DFT results

At the SevenNet-0 (machine-learned potential) level, Ru2CoAl3 (Cmmm) shows an energy of formation of -0.68 eV per atom. At the PBE level, Al4AsSb3 (P-43m) (remark: doubtful: it includes the strain energy of another functional's geometry) shows an energy of formation of -0.23 eV per atom. At the LDA level, Zr2As3P (Pm) shows an energy of formation of -0.98 eV per atom. In the lab, MoO2 (P42/mnm) shows a formation enthalpy of -130 kcal/mol (tetragonal, TiO2 type, 298 K). At the r2SCAN+rVV10 level, rutile MoO2 (remark: doubtful: it includes the strain energy of another functional's geometry) shows an energy of formation of -2.13 eV per atom. At the rSCAN level, SnPbGe2Si2 (Cm) (remark: doubtful: it includes the strain energy of another functional's geometry) shows an energy of formation of 0.17 eV per atom. According to PBEsol, Co2PtAl (I4/mmm) has an energy of formation of -0.36 eV per atom. At the PET-MAD-S 1.6 (machine-learned potential) level, a sheet of Al4InGaSe6 shows an energy of formation of -0.77 eV per atom. According to PET-OMat-S (machine-learned potential), a sheet of Al4InGaTe3Se3 has an energy of formation of -0.52 eV per atom.